Computed values

normal O site near the interface of an amorphous SiO2 film on amorphous InGaZnO4 (model 2), 4.4 Å into the amorphous InGaZnO4 from interface 2, total charge +1, reaction: O-H → H on another O, sought towards the channel's middle; r2SCAN + transition-state theory with a kT/h prefactor (remark: one path at one site in one model; not checked against measurements); log10 of the zero-point-corrected forward rate per second (at 125 °C) 2.6; log10 of the zero-point-corrected forward rate per second (at 400 °C) 7.0
O₂Ge≡Ge• centre near the GeO2/Ge(001) interface, model 2, 1.1 Å into the amorphous GeO2 from interface 1, total charge +1, reaction: Ge-H + H on an anion → bare Ge + H2; r2SCAN + transition-state theory with a kT/h prefactor (remark: one path at one site in one model; the bonds that change differ from those named; not checked against measurements); log10 of the zero-point-corrected forward rate per second (at 125 °C) -3.4; log10 of the zero-point-corrected forward rate per second (at 400 °C) 3.5; log10 of the zero-point-corrected reverse rate per second (at 125 °C) 6.4; log10 of the zero-point-corrected reverse rate per second (at 400 °C) 9.3
regular O atom near the interface of SiO2 on the polar faces of 4H-SiC, 0.9 Å into the amorphous SiO2 from interface 1, the Si face, (0001), of 4H-SiC against SiO2, total charge +1, reaction: H in a bond of the channel → H on the interface's O; r2SCAN + transition-state theory with a kT/h prefactor (remark: one path at one site in one model; not checked against measurements); log10 of the zero-point-corrected forward rate per second (at 125 °C) 6.3; log10 of the zero-point-corrected forward rate per second (at 400 °C) 9.2; log10 of the zero-point-corrected reverse rate per second (at 125 °C) -4.9; log10 of the zero-point-corrected reverse rate per second (at 400 °C) 2.6
regular Zn–O bond near the interface between amorphous InGaZn4O7 and amorphous HfO2 on top of it, 1.9 Å into the amorphous InGaZn4O7 from interface 2, total charge 0, reaction: Zn-O + H2O → Zn-OH + H-O; RPBE + transition-state theory with a kT/h prefactor (remark: one path at one site in one model; not checked against measurements); log10 of the zero-point-corrected forward rate per second (at 125 °C) 2.0; log10 of the zero-point-corrected forward rate per second (at 400 °C) 6.7; log10 of the zero-point-corrected reverse rate per second (at 125 °C) 8.9; log10 of the zero-point-corrected reverse rate per second (at 400 °C) 10.8
Si4O5N2/Si(001) interface, Si dangling bond (backed by three Si, a model of the Pb1 centre) near the interface, 1.0 Å into the Si from interface 2, total charge 0, reaction: Si-H + HF → Si-F + H2; HSE06 + transition-state theory with a kT/h prefactor (remark: one path at one site in one model; not checked against measurements); log10 of the zero-point-corrected forward rate per second (at 125 °C) -3.4; log10 of the zero-point-corrected forward rate per second (at 400 °C) 3.5; log10 of the zero-point-corrected reverse rate per second (at 125 °C) -9.7; log10 of the zero-point-corrected reverse rate per second (at 400 °C) -0.2
regular In–O bond near the interface between amorphous InGaZn4O7 and amorphous Al2O3 on top of it, 2.0 Å into the amorphous InGaZn4O7 from interface 2, total charge 0, reaction: In-O + H2 → In-H + H-O; r2SCAN + transition-state theory with a kT/h prefactor (remark: one path at one site in one model; not checked against measurements); log10 of the zero-point-corrected forward rate per second (at 125 °C) 3.3; log10 of the zero-point-corrected forward rate per second (at 400 °C) 7.5; log10 of the zero-point-corrected reverse rate per second (at 125 °C) 8.1; log10 of the zero-point-corrected reverse rate per second (at 400 °C) 10.3
SiO2/Si(001) (model 2), Si dangling bond (backed by three Si, a centre of the Pb family) near the interface, 1.2 Å into the Si from interface 2, total charge 0, reaction: Si-H + H2O → Si-OH + H2; r2SCAN+rVV10 + transition-state theory with a kT/h prefactor (remark: one path at one site in one model; a route with other bond changes is lower; not checked against measurements); log10 of the zero-point-corrected forward rate per second (at 125 °C) -8.0; log10 of the zero-point-corrected forward rate per second (at 400 °C) 0.8; log10 of the zero-point-corrected reverse rate per second (at 125 °C) -13.6; log10 of the zero-point-corrected reverse rate per second (at 400 °C) -2.5
a Si dangling bond (backed by two Si and one O) near the interface of HfO2/SiO2 on Si(001) (model 2), 0.5 Å into the Si from interface 4, the lower (001) face of Si against SiO2, total charge 0, reaction: Si• + H2 → Si-H + H; r2SCAN + transition-state theory with a kT/h prefactor (remark: one path at one site in one model; the released atom ends up bonded, not free; the same calculation in HSE06 missed its lab check); log10 of the zero-point-corrected forward rate per second (at 125 °C) 2.7; log10 of the zero-point-corrected forward rate per second (at 400 °C) 7.1; log10 of the zero-point-corrected reverse rate per second (at 125 °C) 1.0; log10 of the zero-point-corrected reverse rate per second (at 400 °C) 6.1
•Si≡(Ge,O,Si) dangling bond near the interface of the HfO2/SiO2/Si0.75Ge0.25(001) stack with the Si0.75Ge0.25 strained to Si, 0.6 Å into the Si0.75Ge0.25 from interface 1, the upper (001) face of Si0.75Ge0.25 against SiO2, total charge 0, reaction: Si-H + H′2 → Si-H′ + HH′; r2SCAN + transition-state theory with a kT/h prefactor (remark: one path at one site in one model; more than one step, with one saddle converged; the same calculation in HSE06 missed its lab check); log10 of the zero-point-corrected forward rate per second (at 125 °C) -9.4; log10 of the zero-point-corrected forward rate per second (at 400 °C) -0.1; log10 of the zero-point-corrected reverse rate per second (at 125 °C) -14.0; log10 of the zero-point-corrected reverse rate per second (at 400 °C) -2.8
oxygen vacancy near the interface between Al2O3 and Ga-terminated GaAs(001), 0.1 Å into the amorphous Al2O3 from interface 1, the upper cation-terminated (001) face of GaAs against Al2O3, total charge 0, reaction: the O vacancy + H2 → 2 H on its cations; r2SCAN + transition-state theory with a kT/h prefactor (remark: one path at one site in one model; not checked against measurements); log10 of the zero-point-corrected forward rate per second (at 125 °C) 9.8; log10 of the zero-point-corrected forward rate per second (at 400 °C) 11.3; log10 of the zero-point-corrected reverse rate per second (at 125 °C) -4.5; log10 of the zero-point-corrected reverse rate per second (at 400 °C) 2.8
regular In–O bond near the interface between amorphous In3GaZn2O8 and amorphous Al2O3 on top of it, 3.3 Å into the amorphous In3GaZn2O8 from interface 2, total charge 0, reaction: In-O + H2O → In-OH + H-O; RPBE + transition-state theory with a kT/h prefactor (remark: one path at one site in one model; an end point may not be fully relaxed; not checked against measurements); log10 of the zero-point-corrected forward rate per second (at 125 °C) 10.2; log10 of the zero-point-corrected forward rate per second (at 400 °C) 11.5; log10 of the zero-point-corrected reverse rate per second (at 125 °C) 8.3; log10 of the zero-point-corrected reverse rate per second (at 400 °C) 10.4
regular Al-O bond near the interface of amorphous Al2O3 on bixbyite In2O3(001), 0.4 Å into the amorphous Al2O3 from interface 1, total charge 0, reaction: Al-O + H2O → Al-OH + H-O; r2SCAN+rVV10 + transition-state theory with a kT/h prefactor (remark: one path at one site in one model; the bonds that change differ from those named; not checked against measurements); log10 of the zero-point-corrected forward rate per second (at 125 °C) -1.7; log10 of the zero-point-corrected forward rate per second (at 400 °C) 4.5; log10 of the zero-point-corrected reverse rate per second (at 125 °C) 2.1; log10 of the zero-point-corrected reverse rate per second (at 400 °C) 6.7
SiO2/Si0.75Ge0.25(001) strained to Si, Si dangling bond (backed by two Si and one Ge, a centre of the Pb family) near the interface, 0.9 Å into the Si0.75Ge0.25 from interface 1, total charge +1, reaction: Si-H + H in a bond of the channel → bare Si + H2; HISS + transition-state theory with a kT/h prefactor (remark: one path at one site in one model; the reactants have a lower arrangement; the same calculation in HSE06 missed its lab check); log10 of the zero-point-corrected forward rate per second (at 125 °C) 0.6; log10 of the zero-point-corrected forward rate per second (at 400 °C) 5.9
regular network O atom close to the interface of amorphous Al2O3 on amorphous InGa3Zn2O8, 1.9 Å into the amorphous Al2O3 from interface 1, total charge +1, reaction: O-H → H on another O, sought towards the channel's middle; r2SCAN + transition-state theory with a kT/h prefactor (remark: one path at one site in one model; may include a change elsewhere in the stack; not checked against measurements); log10 of the zero-point-corrected forward rate per second (at 125 °C) 1.9; log10 of the zero-point-corrected forward rate per second (at 400 °C) 6.6; log10 of the zero-point-corrected reverse rate per second (at 125 °C) 5.5; log10 of the zero-point-corrected reverse rate per second (at 400 °C) 8.7
N dangling bond (backed by two Si) near the interface of Si3N4 on the polar faces of GaN, 2.7 Å into the amorphous Si3N4 from interface 1, the Ga face, (0001), of GaN against Si3N4, total charge 0, reaction: N• + H2 → N-H + H; r2SCAN + transition-state theory with a kT/h prefactor (remark: one path at one site in one model; the released atom ends up bonded, not free; not checked against measurements); log10 of the zero-point-corrected forward rate per second (at 125 °C) 9.9; log10 of the zero-point-corrected forward rate per second (at 400 °C) 11.4; log10 of the zero-point-corrected reverse rate per second (at 125 °C) -7.4; log10 of the zero-point-corrected reverse rate per second (at 400 °C) 1.1
an O vacancy near the interface of amorphous HfO2 on amorphous InGaZnO4, 0.5 Å into the amorphous InGaZnO4 from interface 2, total charge +1, reaction: H in the O vacancy → the vacancy + H on a nearby anion; r2SCAN + transition-state theory with a kT/h prefactor (remark: one path at one site in one model; not checked against measurements); log10 of the zero-point-corrected forward rate per second (at 125 °C) -5.7; log10 of the zero-point-corrected forward rate per second (at 400 °C) 2.2
an As dangling bond (backed by one Al, one Ga and one In) near the interface of Al2O3 on As-terminated In0.5Ga0.5As(001), 1.1 Å into the In0.5Ga0.5As from interface 1, the upper As-terminated (001) face of In0.5Ga0.5As against Al2O3, total charge +1, reaction: As-H + H in a bond of the channel → bare As + H2; r2SCAN + transition-state theory with a kT/h prefactor (remark: one path at one site in one model; the bonds that change differ from those named; not checked against measurements); log10 of the zero-point-corrected forward rate per second (at 125 °C) -2.0; log10 of the zero-point-corrected forward rate per second (at 400 °C) 4.3; log10 of the zero-point-corrected reverse rate per second (at 125 °C) 1.3; log10 of the zero-point-corrected reverse rate per second (at 400 °C) 6.3
regular Ga–O bond near the interface between amorphous InGa3Zn2O8 and amorphous HfO2 on top of it, 1.6 Å into the amorphous InGa3Zn2O8 from interface 2, total charge 0, reaction: Ga-O + H2O → Ga-OH + H-O; RPBE + transition-state theory with a kT/h prefactor (remark: one path at one site in one model; not checked against measurements); log10 of the zero-point-corrected forward rate per second (at 125 °C) -19.5; log10 of the zero-point-corrected forward rate per second (at 400 °C) -6.0; log10 of the zero-point-corrected reverse rate per second (at 125 °C) -18.9; log10 of the zero-point-corrected reverse rate per second (at 400 °C) -5.7
vacant O site near the boundary between non-crystalline HfO2 and non-crystalline Al2O3, 0.9 Å into the amorphous HfO2 from interface 1, total charge +1, reaction: H in the O vacancy → the vacancy + H on a nearby anion; HSE06 + transition-state theory with a kT/h prefactor (remark: one path at one site in one model; an end point may not be fully relaxed; not checked against measurements); log10 of the zero-point-corrected forward rate per second (at 125 °C) -19.3; log10 of the zero-point-corrected forward rate per second (at 400 °C) -5.9; log10 of the zero-point-corrected reverse rate per second (at 125 °C) 7.6; log10 of the zero-point-corrected reverse rate per second (at 400 °C) 10.0
a regular Hf-O bond near the interface of amorphous HfO2 on amorphous SiO2, 2.1 Å into the amorphous HfO2 from interface 1, total charge 0, reaction: among the atoms of Hf-O + H2O, a step that breaks Hf-O, Hf-O, Hf-O and O-H and forms Hf-O, Hf-O, Hf-O, Hf-O, Hf-O and O-H; HISS + transition-state theory with a kT/h prefactor (remark: one path at one site in one model; a more direct path may be much lower; not checked against measurements); log10 of the zero-point-corrected forward rate per second (at 125 °C) -17.6; log10 of the zero-point-corrected forward rate per second (at 400 °C) -4.9; log10 of the zero-point-corrected reverse rate per second (at 125 °C) 1.9; log10 of the zero-point-corrected reverse rate per second (at 400 °C) 6.6
Si dangling bond back-bonded to two N and one O near the Si2N2O/Si(001) interface, 3.5 Å into the amorphous Si2N2O from interface 1, total charge 0, reaction: Si-H + H2O → Si-OH + H2; HSE06 + transition-state theory with a kT/h prefactor (remark: one path at one site in one model; not checked against measurements); log10 of the zero-point-corrected forward rate per second (at 125 °C) -6.6; log10 of the zero-point-corrected forward rate per second (at 400 °C) 1.6; log10 of the zero-point-corrected reverse rate per second (at 125 °C) -9.3; log10 of the zero-point-corrected reverse rate per second (at 400 °C) 0.0
dangling bond of N3≡Ga• type near the SiO2 interface with both polar faces of GaN, 0.7 Å into the GaN from interface 1, the Ga face, (0001), of GaN against SiO2, total charge 0, reaction: Ga• + H2 → Ga-H + H; LC-ωPBE + transition-state theory with a kT/h prefactor (remark: one path at one site in one model; the released atom ends up bonded, not free; more than one step, with one saddle converged; the reactants have a lower arrangement; not checked against measurements); log10 of the zero-point-corrected forward rate per second (at 125 °C) 6.9; log10 of the zero-point-corrected forward rate per second (at 400 °C) 9.6
an N dangling bond (backed by two Si) near the interface of Si3N4 on Si(001), 1.6 Å into the amorphous Si3N4 from interface 2, total charge 0, reaction: N-H → bare N + H in a nearby bond; RPBE + transition-state theory with a kT/h prefactor (remark: one path at one site in one model; not checked against measurements); log10 of the zero-point-corrected forward rate per second (at 125 °C) -20.2; log10 of the zero-point-corrected forward rate per second (at 400 °C) -6.4; log10 of the zero-point-corrected reverse rate per second (at 125 °C) 3.9; log10 of the zero-point-corrected reverse rate per second (at 400 °C) 7.8
a Ge dangling bond (backed by two Si and one Ge) near the interface of SiO2 on relaxed Si0.25Ge0.75(001), 1.4 Å into the Si0.25Ge0.75 from interface 1, total charge 0, reaction: Ge• + H2O → Ge-OH + H; LC-ωPBE + transition-state theory with a kT/h prefactor (remark: one path at one site in one model; the released atom ends up bonded, not free; not checked against measurements); log10 of the zero-point-corrected forward rate per second (at 125 °C) -5.3; log10 of the zero-point-corrected forward rate per second (at 400 °C) 2.4; log10 of the zero-point-corrected reverse rate per second (at 125 °C) -0.3; log10 of the zero-point-corrected reverse rate per second (at 400 °C) 5.3